First-principles data

Crystal; Space group; Method; Result
Cd2ZnTe3; #9; DD-r²SCANH with spin-orbit coupling; calculated band gap 1.69 eV
In2SbP; P-4m2; r²SCAN+rVV10; bulk modulus 56 GPa